Formula	Space group	Case	Functional	Remark	As 3d BE shift vs. pristine crystal [eV]	Final-state term of the As 3d CLS (referenced to the defect-free bulk) [eV]
zinc-blende GaAs	#216	Rh(Ga), charge +2, atom: As with 1 Rh at 2.37 Å and 3 Ga at 2.52 Å, 2.4 Å from the defect	r²SCAN ΔSCF	such values missed their lab check; one k-point can split like atoms by about 0.3 eV; less sure, as charge may have moved towards the hole	0.63	-0.28